Within DFT (PBE), LaYSc₂O₆ (space group P3̄m1, no. 164) (biaxially strained by +2% in the (101̄0) plane) is found to have a c-axis length of 12.65 Å, a density ρ of 4.638 g/cm³, an average nearest-neighbor distance of 2.141 Å, a minimum first-shell distance around La of 2.404 Å, a first-shell La bond distance (max.) of 2.425 Å and a lattice strain perpendicular to the (101̄0) planes of -1.934 %.

Mn₂Au (space group Cmcm, no. 63) was studied in DFT (PBEsol) (remark: doubtful), where its c-axis length equals 4.045 Å and its first-shell Mn bond distance (max.) equals 2.894 Å.

tetragonal diplatinum silicide (uniaxially strained by +2.4% along [100]) was studied in DFT (PBEsol), where its c-axis length equals 5.909 Å, its density ρ equals 15.06 g/cm³, its average nearest-neighbor distance equals 2.446 Å, its minimum first-shell distance around Pt equals 2.446 Å, its first-shell Pt bond distance (max.) equals 2.980 Å and its mean ε_trans equals -0.928 %. In the lab, unstrained Pt2Si (I4/mmm) shows a density of 16.268 g/cm³ (X-ray). In the lab, unstrained Pt2Si (ZrH2 type, I4/mmm) shows a = 3.93, c = 5.92 Å.

Within DFT (PBEsol), CdZn4S5 (space group R3m) (-1.2% biaxial strain in the (10-10) plane) is found to have a c-axis length of 47.01 Å, a density ρ of 4.434 g/cm³, an average nearest-neighbor distance of 2.323 Å, a minimum first-shell distance around Zn of 2.299 Å, a first-shell Zn bond distance (max.) of 2.341 Å and a lattice strain perpendicular to the (101̄0) planes of 1.118 %.

Within DFT (PBEsol), LuMnHg2 (space group P4/mmm) (+2% biaxial strain in the (100) plane) is found to have a c-axis length of 6.950 Å, a density ρ of 12.91 g/cm³, an average nearest-neighbor distance of 2.926 Å, a minimum first-shell distance around Mn of 2.869 Å, a first-shell Mn bond distance (max.) of 2.869 Å and a lattice strain perpendicular to the (100) planes of -2.750 %.

ordered W₀.₅Mo₀.₅O₃ (space group P4mm, no. 99) (biaxially strained by -2% in the (001) plane) was studied in DFT (PBEsol) (remark: doubtful), where its c-axis length equals 4.088 Å, its minimum first-shell distance around Mo equals 1.693 Å and its lattice strain perpendicular to the (001) planes equals 2.538 %.

InAgTe2 (space group P-421m) (+1.5% biaxial strain in the (100) plane) was studied in DFT (r2SCAN), where its c-axis length equals 4.441 Å, its density ρ equals 6.743 g/cm³, its average nearest-neighbor distance equals 2.871 Å, its minimum first-shell distance around In equals 2.969 Å, its first-shell In bond distance (max.) equals 3.137 Å and its lattice strain perpendicular to the (100) planes equals -1.727 %. In experiments on unstrained InAgTe2 (chalcopyrite, I-42d), the density is 6.12 g/cm³ (X-ray).

Within DFT (PBEsol), HfCoGa (space group P6̄2m, no. 189) (biaxially strained by -3% in the (101̄0) plane) is found to have a c-axis length of 3.163 Å, a density ρ of 11.99 g/cm³, an average nearest-neighbor distance of 2.475 Å, a minimum first-shell distance around Hf of 2.559 Å, a first-shell Hf bond distance (max.) of 2.919 Å and a lattice strain perpendicular to the (101̄0) planes of 2.786 %.

SnPb₄SSe₄ (space group I4mm, no. 107) (uniaxially strained by +0.5% along [100]) was studied in rev-vdW-DF2, where its c-axis length equals 30.50 Å, its density ρ equals 7.563 g/cm³, its average nearest-neighbor distance equals 3.018 Å, its minimum first-shell distance around Pb equals 2.966 Å, its first-shell Pb bond distance (max.) equals 3.157 Å and its mean ε_trans equals -0.179 %.

AlB₄N₅ (space group R3m, no. 160) (biaxially strained by -1% in the (101̄0) plane) was studied in DFT (PBEsol), where its c-axis length equals 32.56 Å, its density ρ equals 3.510 g/cm³, its average nearest-neighbor distance equals 1.558 Å, its minimum first-shell distance around N equals 1.513 Å, its first-shell N bond distance (max.) equals 1.630 Å and its lattice strain perpendicular to the (101̄0) planes equals 0.368 %.

Within DFT (PBE), TiCrS₂ (space group P3̄m1, no. 164) is found to have a c-axis length of 5.962 Å and a density ρ of 4.462 g/cm³.

Within DFT (PBE), Pb₂ScTe₃F (space group I4mm, no. 107) (at 3 GPa) (remark: doubtful) is found to have a c-axis length of 14.32 Å.